Computed values

Within DFT (PBEsol), In2Se (space group C2/m) (+2.4% biaxial strain in the (100) plane, other dimensions held) is found to have an electronic DOS in a window of about ±0.2 eV centered on the Fermi energy of 0.135 states/eV per atom, an energy relative to the unstrained structure of 6.808 meV/atom and a mean in-plane stress σ_∥ (positive = tensile) of 1.716 GPa.

USn2 (space group Cmmm) was studied in PET-OMat-S (machine-learned potential), where its volume per atom equals 25.4 Å3/atom.

CuIn2PSe2 (space group I-4m2) was studied in HSE06 hybrid DFT, where its calculated smallest valence-to-conduction band gap at the same k-point equals 0.795 eV.

RbInP (space group C2/m) was studied in DFT (PBEsol), where its volume per atom equals 28.2 Å3/atom.

Within HISS, Cu4AlInS6 (space group Cm) (-2% uniaxial strain along [001]) is found to have a volume per atom of 18.9 Å3/atom.

Within AM05, MnFeNi4Ga2 (space group P4/mmm) (+3% uniaxial strain along [001]) (remark: doubtful: the result may owe much to the strain of another method's geometry) is found to have an electronic DOS in a window of about ±0.2 eV centered on the Fermi energy of 0.858 states/eV per atom.

SC16 gallium(III) arsenide (space group Pa-3) (-4.5% uniaxial strain along [111], other dimensions held) was studied in N12, where its energy relative to the unstrained structure equals 18.61 meV/atom and its stress along the uniaxial loading direction (positive for tension) equals -6.254 GPa.

Sc2FeVO6 (space group R3) was studied in HSE06 hybrid DFT, where its maximum site-projected spin moment equals 4.148 μB.

alpha-NiMoO4 (space group C2/m) (+0.8% biaxial strain in the (001) plane) was studied in r2SCAN meta-GGA, where its volume per atom equals 12.2 Å3/atom.

TiRu2Ni (space group P4/mmm) was studied in HSE06 hybrid DFT, where its electronic DOS in a window of about ±0.2 eV centered on the Fermi energy equals 0.678 states/eV per atom and its ⟨v_F⟩ equals 5.896 10⁵ m/s.

Within r2SCAN meta-GGA, ZrW2Se4Te2 (space group P3m1) (remark: doubtful: it includes the strain energy of another functional's geometry) is found to have a formation energy of -0.57 eV per atom.

Within DFT (PBEsol), Cd5Al2 (space group C2/c) is found to have a reflectance at 589 nm of 92.74 %, an index of refraction at 589 nm of 0.687, an optical extinction coefficient at a wavelength of 589 nm of 5.915, an index of refraction at 193 nm of 0.095 and an optical extinction coefficient at a wavelength of 193 nm of 1.550.